First-principles data

Task: estimate the HLE17 result for RuTi3 (Immm, #71) (+2% biaxial strain in the (001) plane).
Answer: density of states N(E) averaged over approximately EF ± 0.2 eV 1.296 states/eV per atom and average vF 2.430 10⁵ m/s

Task: estimate the TM result for MoRu (Pmmn).
Answer: density of states N(E) averaged over approximately EF ± 0.2 eV 0.960 states/eV per atom and average vF 4.105 10⁵ m/s

Q: What does r²SCAN give for CsGeI6Sb (P312, #149)?
A: The mass per unit volume is 3.963 g/cm³, the mean nearest-neighbour distance is 3.112 angstrom, the a is 7.718 angstrom, the unit cell dimension c is 8.844 angstrom and the average nearest-neighbor distance at the 2-coordinate I site is 3.027 angstrom.

Q: What does LDA give for ScNaTe2 (P-421m)?
A: The mean atomic volume is 27.0 Å³/atom.

Q: What does HSE give for K2TiH5 (P4/mmm) (remark: doubtful: the run may have ended in a false, metastable or unconverged electronic or spin state)?
A: The calculated bandgap energy is 0.00 eV.

Q: What does MACE-MPA-0 (machine-learned potential) give for As5BGa2In2 (I-4m2, #119) (remark: without LO-TO splitting)?
A: The highest optical phonon frequency at Γ is 378 cm⁻¹.

Q: What does r²SCAN give for GaNbO6Sr2 (Fm-3m, #225) (remark: without LO-TO splitting)?
A: The highest optical phonon frequency at Γ is 851 cm⁻¹.

Task: estimate the GGA-PBEsol result for Cu4PdSb (F-43m, #216) (+2.25% shear strain between [001] and [110]).
Answer: lowest q = 0 optical phonon frequency ν_opt (minus sign if imaginary) 31.05 cm⁻¹

Task: estimate the PET-MAD-S 1.6+D3(BJ) (machine-learned potential) result for F3Li3MoO3 (R3, #146).
Answer: mean atomic volume 10.0 Å³/atom

Task: estimate the r²SCAN+rVV10 result for HfZr4S3Se7 (P3m1) (+3% uniaxial strain along [11-20]).
Answer: strain energy 7.784 meV/atom and uniaxial tensile stress (negative in compression) 3.297 GPa

Q: What does HSE give for F2K5RbTe2 (I4/mmm, #139) (remark: doubtful: it includes the strain energy of another functional's geometry)?
A: The excess enthalpy over a mechanical mixture of Pm-3m Rb3TeF and Pm-3m K3TeF is 4.214 meV/atom.

Task: estimate the LDA result for InSnTi6 (P-6m2, #187).
Answer: density of states N(E) averaged over approximately EF ± 0.2 eV 0.888 states/eV per atom